wurtzite ZnO with zirconium substituted on 2.08% of cation sites and a compensating cation-vacancy concentration of 2.08% of cation sites, 0 GPa, Zn46ZrO48 quasirandom supercell, single configuration, one polar domain
functional: r²SCAN+rVV10
remark: not checked against measurements
elastic constant C11: 198 GPa
elastic constant C12: 126 GPa
elastic constant C13: 109 GPa
elastic constant C33: 199 GPa
elastic constant C44: 36 GPa

MoCo2B4 (Immm, #71)
functional: PBEsol
remark: not checked against measurements
resistivity–mean free path product for transport along a, constant-λ approximation: 13.6 ×10⁻¹⁶ Ω m²
ρ₀λ product along b (constant mean free path approximation): 11.5 ×10⁻¹⁶ Ω m²
(ρ₀λ)_c, constant mean free path: 21.8 ×10⁻¹⁶ Ω m²
product of bulk resistivity and electron mean free path, averaged over current directions, with constant mean free path: 14.5 ×10⁻¹⁶ Ω m²

α-Al2O3(0001) surface, hydroxylated to 5.1 terminal OH nm⁻² and 5.1 bridging OH nm⁻², reaction O-H* + SiH3(NiPr2) → O-SiH3* + HNiPr2 (first ligand exchange), slab model with a 1.37 nm² lateral cell
functional: ωB97M-V//r²SCAN+rVV10
remark: not checked against measurements
ΔE_ads before reaction (negative if bound): -0.76 eV
reaction energy after desorption of the gaseous product, relative to the separated reactants: -0.86 eV
E_rxn with the gaseous product still adsorbed, relative to the separated reactants: -1.36 eV
desorption energy of the volatile product: 0.50 eV

In_6 cluster on the clean TaC(100) surface, not reacted with the substrate
functional: RPBE
remark: the same calculation in r2SCAN+rVV10 missed its lab check; a larger cell may hold a lower, longer shape
E(heaped or upright) − E(flat-lying): 0.26 eV

(101) surface of α-cristobalite SiO2 with 4.9 Q³ silanols/nm², band of the N-N stretch of NH2 bonded to N and Ru (mixed with the wag of NH2 bonded to N and Ru; one mode per cell) at the reacting site after the step O-Ru(EtCp)* + N2H4 → O-Ru(NHNH2)* + EtCpH (earlier: Ru(EtCp)(dmpd) binds at O-H and loses dmpd as Hdmpd; dmpd = 2,4-dimethylpentadienyl), computational cell 1.6 nm² in area
functional: PBEsol
remark: not checked against measurements; the product may have lower forms
surface-normal component of the infrared intensity per cell: 2.7 km/mol

CaF2 (Fm-3m), O on F's site next to O on F's site, in its lowest form at each charge
functional: HSE06
remark: an unsure charge correction; not checked against measurements
defect relaxation volume in charge state +2 at EF = E_VBM: 16.1 Å^3
relaxation volume (charge state +2, electron reservoir at the CBM): 40.4 Å^3

HfO2 (Pca21), C on O's site next to Ti on Hf's site, charge -1, spin 1/2, on the O site with 3 Hf at a mean 2.10 Å, about C1 symmetry, nucleus: O with 3 Hf at 2.04 to 2.14 Å, 2.73 Å from the atom with the most spin
functional: HSE06
remark: this charge is never the stable one; the electron may be partly the host's own
principal component of A(¹⁷O) with the smallest absolute value: -11.3 MHz
intermediate-magnitude principal value of the ¹⁷O hyperfine tensor: -11.3 MHz
principal component of A(¹⁷O) with the largest absolute value: -29.3 MHz
core spin-polarisation contribution to A_iso(¹⁷O): 4.74 MHz

amorphous In-Ga-Zn oxide (In:Ga:Zn = 1:4:1), O atom (bonded to 2 Ga and 1 Zn; to 1 In and 2 Ga without the defect; 2.58 Å from the defect) at an O vacancy (charge +2; the missing O was bonded to 2 Ga and 1 Zn; nearest metals Zn at 2.0 Å, Ga at 2.3 Å, Ga at 2.6 Å, In at 3.0 Å and Ga at 3.7 Å)
functional: LAK on r²SCAN geometries
remark: such values missed their lab check; a learned potential made the glass; includes a lasting rearrangement of the glass
¹⁷O QCC (C_Q): 5.07 MHz

initially bare WO3(001) (monoclinic phase) + 2.8 HF/nm² adsorbed, periodic surface cell, 1.08 nm² in area
functional: r²SCAN+rVV10
mean QTAIM (Bader) atomic charge in the starting surface, surface W subsequently bonded to 1 added F: 3.12 e
mean Bader charge of surface W bonded to 1 added F, after modification: 3.22 e
average backbond length to O before the modification for surface W bound to 1 of the added F (intact backbonds only): 1.903 Å
average backbond length to O after the modification for surface W bound to 1 of the added F (intact backbonds only): 1.905 Å

interstitial oxygen near the interface between SiO2 and Si(111), a-SiO2, 2.9 Å from interface 1, bonding 1 O + 1 Si (charge 0) / 2 Si (charge -2)
functional: HSE06
remark: one site in one model; one charge is only metastable; includes a wider rearrangement of the stack; this method missed its lab check
E(-1/-2) − EV, with EV of Si: -0.36 eV
(-1/-2) charge transition level below the CBM of Si: 1.48 eV
(-1/-2) charge transition level above the VBM of amorphous SiO2: 3.18 eV
separation between the amorphous SiO2 conduction-band edge and the -1/-2 trap level, EC − Et: 4.29 eV

S at the asymmetric 61.9° grain boundary (1 -5 5)/(-7 -1 1) (Σ17) in fluorite CoSi2, lowest-energy decoration found, 3.96 solute atoms per nm²
functional: PBEsol
remark: not checked against measurements; the solute changed the boundary's structure; counted from an added atom in the bulk, though it's lower there on a host's site
segregation energy from an interstitial site in bulk CoSi2 (negative if bound) (mean per solute atom): -1.17 eV

aqueous hydrolysis of the silicon model compound Si(SiH3)F2-SiH3 at the Si-Si bond, associative mechanism, in pure water, 2 extra water molecules treated explicitly
functional: ωB97M-V/SMD//B3LYP-D4
remark: this method missed its lab check
electronic energy ΔE of the prereaction complex referenced to the free reactants: -33.0 kJ/mol
Eel(TS1) − Eel(separated reactants) for Si–O bond formation with H transfer: 12.1 kJ/mol
electronic energy ΔE of the addition intermediate referenced to the free reactants: -21.5 kJ/mol
relative electronic energy of TS2 (Si-Si breaking and 2 H transfers) vs. separated reactants: 40.6 kJ/mol
electronic energy of the exit-channel complex relative to the separated-reactant asymptote: -146.1 kJ/mol

CH2CHCH2-precovered Ru(0001) (2.9 CH2CHCH2 per nm²) with adsorbed OOH, slab area 1.02 × 10⁻¹⁴ cm² per cell
functional: optB88-vdW//rev-vdW-DF2
remark: the same calculation in rev-vdW-DF2 missed its lab check on clean surfaces; an adsorbed state may be short-lived; a bond is so stretched that an adsorbate may be little more than its pieces; includes a transfer of charge that depends on the cell, and is probably overstated
E_ads − E_ads(clean surface), positive if weaker: 0.33 eV

β-Si3N4(0001) with 6.0 F and 6.0 NH per nm², one impact of a neutral 50 eV Ar atom, incident along the normal, aimed at a point 0.1 Å from the highest Si atom, on a line that passes 0.93 Å from F 1.1 Å above the top and 0.10 Å from Si 0.1 Å below the top, slab at 0 K, depths below the host's highest atom, negative above it
functional: r²SCAN molecular dynamics
remark: one trajectory, not a mean
substrate kinetic energy Ek at 26.1 fs: 20.52 eV
substrate kinetic energy Ek at 39.7 fs: 23.22 eV
substrate kinetic energy Ek at 58.6 fs: 17.77 eV
substrate kinetic energy Ek at 76.5 fs: 15.61 eV
substrate kinetic energy Ek at 93.5 fs: 14.99 eV
substrate kinetic energy Ek at 110.2 fs: 16.86 eV

interstitial H near the interface of Al2O3 on In-terminated InP(001), 6.1 Å into the InP from interface 2, the lower cation-terminated (001) face of InP against Al2O3, bonded to 1 P at charge +1, bonded to 1 In at charge -1
functional: HSE06
remark: one site in one model; its depth differs with its charge; this method missed its lab check
(+1/-1) charge transition level above the VBM of InP: 1.30 eV
distance below the InP CBM of the Fermi level at which charge states +1 and -1 have equal formation energy: 0.02 eV
(+1/-1) charge transition level above the VBM of amorphous Al2O3: 2.55 eV
separation between the amorphous Al2O3 conduction-band edge and the +1/-1 trap level, EC − Et: 2.88 eV

clean Si(111)(2×2), adatom–rest-atom model, surface Si atom (bonded to 4 Si; 1.1 Å below the adsorbate-free surface's top heavy atom; one of 2 alike) beside reacted AlMe2Cl (split into CH3AlCl (on Si) and CH3 (on Si)), surface coverage 0.65 nm⁻²
functional: r²SCAN+rVV10
remark: the real surface's full reconstruction is left out; other products may be lower
minimum bond distance r_min(Si–Si): 2.34 Å
largest bonded Si–Si distance: 2.44 Å

4-atom Sn cluster on TiN(111) terminated by a complete NH layer at the positions of the next N layer, putative global minimum, unreacted with the surface
functional: r²SCAN+rVV10
remark: this method missed its lab check; a lower flat form between the capping groups may have been missed; includes a change of depth between the clusters; an idealized termination
E_frag (2 + 2 atoms, fragments adsorbed): 1.59 eV

IrAl (Pm-3m), Si migration by the vacancy mechanism, on Al's site, paired with a vacancy of Al
functional: PBEsol on r²SCAN geometries
remark: not checked against measurements
binding energy of the solute–vacancy pair (positive values mean binding): 0.31 eV

aqueous Hf-O scission with the HF/H3O⁺ pair as the etchant (HfF3-OHf(OH)3 cluster for HfO2), microsolvated by 3 additional H2O, c(preassociated etchant) = 1 mol/L, entering ligand first adds to the metal center
functional: r²SCAN-D4/SMD//B3LYP-D4
remark: this method missed its lab check; the change with temperature is unreliable; the metal has fewer neighbors than in many solids, so may react far more easily than its film; the metal may hold too few waters; ωB97M-V's barriers on metals are below measured ones; forms with a further bridge, which can be much lower, were left out
common logarithm of the transition-state theory (TST) rate per bond per second with 1 molar pre-associated etchant at 80 °C: 6.4

O transfer to the surface (WOF4* → WF4* + O*) on the Si-terminated (112) slab of tetragonal WSi2 with a preadsorbed Cl layer of 6.4 atoms nm⁻², slab area 1.24 × 10⁻¹⁴ cm² per cell
functional: rev-vdW-DF2
remark: this method missed its lab check on clean surfaces' barriers; the surface itself rearranges; the layer has a lower arrangement that the search missed; the saddle has no imaginary mode on a rigid slab; may include a further rebuilding of the surface
intrinsic activation energy of the surface step, from the adsorbed reactant: 1.81 eV

clean Rh(111), ordered monolayer of the thiol C11H22S (R-SH → RS* + ½ H2, R = undec-10-enyl), 5.36 × 10¹⁴ molecules/cm², 1 per cell
functional: rev-vdW-DF2
remark: this kind of calculation missed its lab check; such changes were mostly too negative
coating-induced work function change: -1.61 eV

CHOH* dissociation to COH* and H* on Mo/Si-terminated t-MoSi2(110)
functional: harmonic transition-state theory on rev-vdW-DF2
remark: this method missed its lab check on barriers
200 °C forward rate constant, log10(k/s⁻¹): 11.4
300 °C forward rate constant, log10(k/s⁻¹): 11.8
400 °C forward rate constant, log10(k/s⁻¹): 12.1
log10 of the reverse rate coefficient in s⁻¹ per surface site at 300 °C, for unit coverages of the reacting species: 6.3

hydrogenated amorphous Si network (H12Si108) in which 10% of the atoms are H, one Xe atom, most stable site in a single supercell, center 2.34 Å from the nearest unperturbed host atom, shortest guest–host distance d(Xe–H) = 2.60 Å
functional: r²SCAN on r²SCAN+rVV10 geometries
remark: not checked against measurements; a learned potential made the glass
dissolution energy (referenced to the free gas, negative if favorable): 0.80 eV

bare Ni(111), ordered monolayer of the thiol C11H24S (R-SH → RS* + ½ H2, R = undecyl), 5.5 molecules per nm², 2 per cell
functional: BEEF-vdW on rev-vdW-DF2 geometries
remark: not checked against measurements; uncertain by about 0.2 μB
change in spin moment of the ferromagnetic slab upon adsorption: -0.3 μB per molecule

aq. reaction forming SnF2(OH)(OOH) plus Sn(OH)4 from H2O2 plus Sn(OH)3(OSnF2(OH)), 1 molar in pure water, molecules treated as undissociated, explicit solvent omitted
functional: r²SCAN-D4/SMD//B3LYP-D4
remark: checked against only a few measurements
reaction free energy at 25 °C: 9.7 kJ/mol

amorphous GaZnO_x (Ga/Zn = 1/5), Zn atom (bonded to 3 O and 1 H; to 4 O without the defect; 1.85 Å from the defect) at an O vacancy holding one H (charge +1; as H on metal; the missing O was bonded to 4 Zn; nearest metals Zn at 1.8 Å, Zn at 1.9 Å, Zn at 2.6 Å, Zn at 2.7 Å and Zn at 3.1 Å)
functional: r²SCAN
remark: such values missed their lab check; a learned potential made the glass
⁶⁷Zn NMR quadrupolar coupling parameter C_Q: -20.9 MHz
η (EFG): 0.49

GaP (gallium monophosphide), substitutional sulfur on the phosphorus site neighboring the gallium vacancy (SP–VGa), charge 0, spin 1, about C3v symmetry, nucleus: Ga with 4 P at 2.36 to 2.37 Å, 4.63 Å from the atom with the most spin, mean of 3 alike
functional: HSE06
spin density integrated over the atom's Voronoi cell: -0.001 electrons
integrated s spin density inside the atomic PAW sphere: -0.001 electrons
local p-channel spin population (PAW-sphere projection): -0.002 electrons
integrated d spin density inside the atomic PAW sphere: 0.001 electrons

fluorinated (-111) facet of m-ZrO2 carrying 18.0 F per square nanometre, ligand transfer F* + NbCl5 → Cl* + NbFCl4, which hands Cl to a top Zr atom (originally bonded to 5 F and 3 O), periodic surface cell, 1.33 nm² in area
functional: rev-vdW-DF2//r²SCAN+rVV10
remark: not checked against measurements; the starting site has a lower form; the surface is metastable, as it has a lower form
adsorption energy of the reactant in the initial state, negative when bound: -0.57 eV
energy change from the separated reactants to the products as adsorbed, desorption not included: -0.10 eV
reaction energy with the surface in its lowest-energy configuration found, separated reactants to separated products: 0.18 eV

Si dangling bond (Si₂Ge back-bonds) near the interface of HfO2/SiO2 with Si0.5Ge0.5(001) strained to the Si lattice, 0.6 Å into the Si0.5Ge0.5 from interface 4, the lower (001) face of Si0.5Ge0.5 against SiO2, total charge +1, reaction: Si-H + H on an anion → bare Si + H2
functional: HSE06 + transition-state theory with a kT/h prefactor
remark: one path at one site in one model; the reactants have a lower arrangement; this method missed its lab check
log10 kf (kf in s⁻¹, ZPE-corrected) at 125 °C: -0.6
log10 kf (kf in s⁻¹, ZPE-corrected) at 400 °C: 5.2

hydroxylated ZnO(10-10) (wurtzite) with 3.0 terminal OH, 3.0 bridging OH and 3.0 H2O per square nanometre, reaction O-H* + AlMe3 → O-AlMe2* + CH4 (first ligand exchange), slab model with a 1.34 nm² lateral cell
functional: transition-state theory on rev-vdW-DF2//r²SCAN+rVV10
remark: r2SCAN+rVV10 missed its lab check on barriers
log k (base 10, s⁻¹) referenced to the adsorbed state, T = 100 °C: 8.1
log k (base 10, s⁻¹) referenced to the adsorbed state, T = 200 °C: 9.2
log k (base 10, s⁻¹) referenced to the adsorbed state, T = 300 °C: 9.9
log k (base 10, s⁻¹) referenced to the adsorbed state, T = 400 °C: 10.4

the reaction SiHCl3* → SiHCl2* + Cl* on Si-terminated NiSi2(111) precovered with 15.6 Si per nm², 1.15 nm² cell
functional: r²SCAN+rVV10//rev-vdW-DF2
remark: the same calculation in rev-vdW-DF2 missed its lab check on clean surfaces' barriers; the saddle is mainly another motion than the bond's breaking
intrinsic activation energy of the surface step, from the adsorbed reactant: 0.51 eV
TS energy vs. gas-phase reactant: 0.15 eV
transition-state destabilisation relative to the clean surface, both energies referenced to the gas (positive = less stable): -0.08 eV

the aqueous cleavage of the Si-O bond of SiF3-OZr(OH)3 (a cluster model of a silicate of Zr) by HF, 3 further explicit waters, etchant at 1 mol/L, associative path
functional: r²SCAN-D4/SMD//B3LYP-D4
remark: this method missed its lab check; includes the metal's uptake of water; the metal may hold too few waters; forms with a further bridge, which can be much lower, were left out
Gibbs energy of the third reaction intermediate (adduct) minus the summed Gibbs energies of the individual reactants at 25 °C: -52.8 kJ/mol
ΔG(INT4) vs. separated reactants (adduct, 25 °C): -49.1 kJ/mol
Gibbs free energy of the fifth transition state (Si–O bond cleavage) relative to the separated reactants at 25 °C: -27.4 kJ/mol
ΔG of the product complex vs. separated reactants (25 °C): -48.0 kJ/mol